First-principles data

| Compound | Symmetry | Case | Theory | Mean outward NN displacement Δr around the defect [angstrom] | Maximum host-atom displacement Δr_max [angstrom] |
|---|---|---|---|---|---|
| W4S7Se | P3m1 | neutral point defect V_W (site 1 of 4), simulation box of 48 atoms | PBE+D3(BJ) | 0.002 | 0.079 |
| NiHfGe | I-4m2 | neutral point defect Ni_Hf, biaxially strained by +2% in the (001) plane (ordered-cell indices), supercell of 24 atoms | PBEsol | -0.044 | 0.073 |
| SnGe4STe4 | Cm | neutral Ge vacancy (next to 3 Te), 30-atom cell | PBE | 0.065 | 0.516 |
| tungsten trioxide | P4/mmm | neutral point defect V_O (site 2 of 2), 32-atom supercell at -0.5% (001) epitaxial strain | PBEsol | 0.156 | 0.169 |
| δ3-molybdenum mononitride | - | neutral point defect V_Mo (site 1 of 2), simulation box of 32 atoms | PBEsol | -0.002 | 0.128 |
| NbSiC2 | P63mc | neutral point defect V_Si, simulation box of 32 atoms | PBE | 0.201 | 0.255 |
| Ca2Sr2Sb2O | Imm2 | neutral point defect V_O, simulation box of 35 atoms | PBEsol | 0.100 | 0.211 |
| Mg4SnGeSi2N8 | P1 | neutral Mg-on-Si antisite (site 2 of 2), 32-atom cell | PBEsol | 0.248 | 0.273 |
| NiCo3Si8 | Cmmm | neutral point defect Si_Co (site 2 of 2), simulation box of 24 atoms | PBEsol | 0.127 | 0.129 |
| CuPt-ordered Ga2AsSb | - | neutral point defect V_Sb, simulation box of 28 atoms | PBE | -0.324 | 0.635 |
| Zn2CdMgO4 | P3m1 | neutral point defect V_O (site 7 of 8), simulation box of 48 atoms | PBE | -0.186 | 0.332 |
| MoTaC2 | P-6m2 | neutral point defect V_Ta, simulation box of 36 atoms | PBEsol | 0.104 | 0.124 |
| YAgO2 | P63/mmc | neutral point defect V_Y, simulation box of 32 atoms | PBEsol | 0.260 | 0.260 |
| SnSiO4 | Cmmm | neutral point defect V_Si, +2% biaxial strain in the (001) plane ({001} in the parent tetragonal cell), 24-atom supercell | PBEsol | 0.221 | 0.368 |
| Ir3TiO8 | P2/m | neutral point defect V_O (site 2 of 4), simulation box of 24 atoms | PBE | 0.006 | 0.148 |
| Sn4GeSeTe4 | Cm | neutral Se-on-Sn antisite (site 4 of 4), 30-atom cell | PBEsol | 0.007 | 0.220 |